Formula; Symmetry; Case; Method; Remark; Result
monoclinic divanadium pentoxide (V₂O₅); P2₁/c, No. 14; sheet, 1 layer; HSE06+D3(BJ); doubtful: it includes the strain energy of another functional's geometry; heat of formation -2.13 eV per atom
triclinic CoRhIrTa; P1̄, No. 2; -; r2SCAN; -; Debye temperature from elastic wave velocities 455.1 K
LaVO4; P21/c; -; HSE06; -; heat of formation -3.14 eV per atom
PdIn; Pm-3m; Fe substituting for Pd, 12.5% Fe; PBEsol; -; "a-axis lattice constant 3.234 angstrom; mean distance between the dopant and its 8 nearest neighbours 2.770 angstrom; relative change in volume per atom -1.192 %"
rhombohedral Sb₂STe₂; R3̄m, No. 166; sheet, 1 layer; TM; doubtful: it includes the strain energy of another functional's geometry; heat of formation -0.18 eV per atom
rhombohedral AgK₂Fr₃Sb₂; R3̄m, No. 166; Sb-site Sn, 1 in 8; PBEsol; -; substitutional energy 1.37 eV
NbW2Ge2Si4; Fmm2; Hf substituting for Nb, 1 in 4; r2SCAN; -; "a-axis lattice constant 4.620 angstrom; cell parameter along the b axis 4.621 angstrom; c-axis lattice parameter 24.31 angstrom; mean distance between the dopant and its 10 nearest neighbours 2.752 angstrom; relative change in volume per atom 0.669 %"
tetragonal Pt₄Rh₄W; I4/mmm, No. 139; (100) surface plane, 8.2 Å film; LDA; doubtful: it includes the strain energy of another functional's geometry; surface energy 3.16 J m⁻²